As measured, YVO4 (I41/amd) has a band gap of 3.5 eV. PBE0 predicts that YVO4 [I41/amd] has a calculated largest energy gap near the Fermi level of 5.182 eV and a calculated HOMO-LUMO energy gap ΔE_HL of 5.182 eV. DFT-HSE06 gives V_Sn (q = 0) (site 3 of 3) in C2 Si1 Sn1 [P3m1, #156] (36 atoms per supercell) (remark: doubtful: the moment doesn't fit the electron count, so bands are partly filled on this k-mesh) a calculated largest energy gap near the Fermi level of 0.560 eV, a calculated HOMO-LUMO energy gap ΔE_HL of 0.000 eV, a total magnetic moment per cell of 3 Bohr magnetons and a highest spin moment of any atom of 0.395 Bohr magnetons.